Computed values

With HSE, we obtain for Hf on Al's site next to La on Al's site in alpha-Al2O3 [R-3c] (charge 0, spin 1/2, about C3 symmetry, nucleus: Al with 6 O at 1.82 to 1.99 Å, 2.89 Å from the atom with the most spin, mean of 3 alike) a ²⁷Al nuclear quadrupole coupling constant (NQCC) of 4.21 MHz, an EFG asymmetry (Vxx − Vyy)/Vzz of 0.66, a N↑ − N↓ in the atom's Voronoi cell of 0.002 electrons, a local s-channel spin population (PAW-sphere projection) of 0.001 electrons and a d-projected spin magnetization within the atom's PAW sphere of 0.001 electrons.
Calculations on a Ca substitutional on Al complexed with a Mg substitutional on Al (Ca_Al–Mg_Al) in wurtzite aluminum nitride [P6₃mc, No. 186] (charge 0, spin 1, about Cs symmetry, nucleus: Al with 4 N at 1.86 to 1.94 Å, 1.94 Å from the atom with the most spin) with HSE (remark: the ground state is unsure) yield a ²⁷Al nuclear quadrupole coupling constant (NQCC) of 8.95 MHz, an EFG asymmetry (Vxx − Vyy)/Vzz of 0.22, a N↑ − N↓ in the atom's Voronoi cell of -0.001 electrons, a local s-channel spin population (PAW-sphere projection) of -0.002 electrons, a p-orbital spin population in the atom's PAW sphere of -0.005 electrons and a d-projected spin magnetization within the atom's PAW sphere of 0.003 electrons.